B2 InRh (biaxially strained by +3% in the (001) plane, cell otherwise fixed) was studied in WC, where its mean density of states in a window of roughly ±0.2 eV centred on EF equals 0.575 states/eV per atom, its average electron speed at the Fermi level equals 3.949 10⁵ m/s, its strain energy per atom equals 28.84 meV atom⁻¹ and its ⟨σ∥⟩ (tension positive) equals 8.907 GPa.